Calculated properties

| Formula | Space group | Case | Theory | Remark | Result |
|---|---|---|---|---|---|
| Lu4 S3 Se1 | Pm-3m | - | PBEsol | - | volume 19.4 Å³ per atom |
| Hf1 N2 Zn1 (11-20) surface | R-3m | 13.2 Å thick film | HSE06 | - | ionization energy 4.84 eV |
| Al2 Sn1 Te1 | I-42d | point defect Al_Te^0, 32-atom supercell, referenced to the pure elements | HSE06 | doubtful: it includes the strain energy of another functional's geometry | formation energy 3.44 eV |
| MnFe6Ge6 | P6/mmm | - | r2SCAN | - | theoretical band gap 0.00 eV |